We ran r²SCAN on Au1 Pd1 Ti2 [Fm-3m] and found that its crystallographic density Dx is 10.12 g cm⁻³, its ⟨dNN⟩ is 2.771 Å, its lattice constant a is 6.399 Å and its ⟨dNN⟩ (Ti site, 8-fold coordination) is 2.771 Å.